DFT results

Calculations on ZnPtSr2(100) surface (P21/m) (film 17.3 angstroms in thickness) with r2SCAN+SOC yield a vacuum work function of 2.99 eV.
Calculations on RhHfGe(10-10) surface (P-62m) (film 5.7 angstroms in thickness) with r2SCAN meta-GGA yield a vacuum work function of 4.05 eV.
Calculations on NiYGe2(100) surface (Cmcm) (film 6.1 angstroms in thickness) with HSE06 hybrid DFT yield a vacuum work function of 4.30 eV.
With TASK, we obtain for B19 PdTi(100) surface (Pmma) (film 13.6 angstroms in thickness) a vacuum work function of 3.67 eV.
Calculations on Zn4AuCa5(110) surface (P4/mmm) (film 10.2 angstroms in thickness) with r2SCAN+D3(BJ)-ATM yield a vacuum work function of 3.00 eV.
With OFR2, we obtain for PtNb4Ta5(101) surface (P4/mmm) (film 9.6 angstroms in thickness) a vacuum work function of 3.58 eV.
With r2SCAN meta-GGA, we obtain for a (010) surface slab of In3Rh2Ir (approximately 13 Å thick, {110} in cubic notation, with zinc replacing the outermost indium) a vacuum work function of 4.73 eV.
With r2SCAN+SOC, we obtain for Au6Zr2Sc(100) surface (C2/m) (film 6.5 angstroms in thickness) a vacuum work function of 3.69 eV.
With r2SCAN meta-GGA, we obtain for PdPt2Ca4(10-11) surface (R-3m) (film 8.3 angstroms in thickness) a vacuum work function of 2.47 eV.
With HSE06 hybrid DFT, we obtain for the (100) surface of Nb2Ni (I4/mcm) (12.3 Å film) a vacuum work function of 3.55 eV.
With DFT (PBEsol), we obtain for NpSb2(110) surface (Cmce) (film 8.6 angstroms in thickness) a vacuum work function of 3.80 eV.
Calculations on Al2Ni3PdHf2(11-20) surface (P3m1) (film 6.1 angstroms in thickness) with DFT (PBEsol) yield a vacuum work function of 4.49 eV.
With r2SCAN meta-GGA, we obtain for Ga2CuPtCa(100) surface (P4/nmm) (film 4.3 angstroms in thickness) a vacuum work function of 3.24 eV.
Calculations on Ni8Nb(100) surface (I4/mmm) (film 11.2 angstroms in thickness) with r2SCAN meta-GGA (remark: doubtful) yield a vacuum work function of 4.66 eV.
With r2SCAN meta-GGA, we obtain for CoRu3V4(110) surface (P4/mmm) (film 10.5 angstroms in thickness) (remark: doubtful) a vacuum work function of 4.51 eV.
Calculations on a freestanding sheet of ReWS3Se (Cm) (2L) with r2SCAN meta-GGA (remark: doubtful) yield a vacuum work function of 4.11 eV.